First-principles data

Au7Cd in P-6m2, (10-11)-oriented surface / DFT (r2SCAN) / E_surf 0.99 J/m2
Ta4GaC3 in P3m1, (0001)-oriented surface / DFT (r2SCAN) / E_surf 2.34 J/m2